Within B2GP-PLYP-D3(BJ)//ωB97X-D3(BJ), the dissociation of gaseous SnF(OH) into SnF and OH (remark: not checked against measurements) is found to have a 0 K bond dissociation energy of 4.12 eV.

F incorporated on the O sublattice paired with an O monovacancy in monoclinic hafnium oxide (P2_1/c, monoclinic) (charge -1, on the O site with 4 Hf at 2.14 to 2.25 Å and the O site with 3 Hf at 2.04 to 2.14 Å, atom: O with 3 Hf at 2.04 to 2.13 Å, 3.5 Å from the defect) was studied in r2SCAN ΔSCF (remark: such values missed their lab check), where its O 1s XPS chemical shift vs. the equivalent site in the defect-free crystal equals -0.53 eV, its O 1s core-level shift with respect to the site-averaged pristine bulk value equals -0.78 eV, its initial-state term of ΔEB(O 1s) (defective minus perfect crystal, same site) equals -0.41 eV and its core-hole screening component of the oxygen 1s XPS chemical shift vs. the same crystallographic site in the defect-free crystal equals -0.12 eV.

the isolated neutral He–Ar diatomic system (lowest state identified, spin-unrestricted SCF) was studied in scalar-relativistic r2SCAN, where its Nα − Nβ at R = 2.8 Å equals 0.00.

Within rev-vdW-DF2//r2SCAN+rVV10, CF4 on clean Si0.5Ge0.5(100)-p(2×2) with buckled dimers (molecularly adsorbed at 0.82 per nm²) (remark: the same calculation in r2SCAN+rVV10 missed its lab check; one random arrangement of the alloy) is found to have an energy of adsorption, negative when adsorption is favorable of -0.17 eV.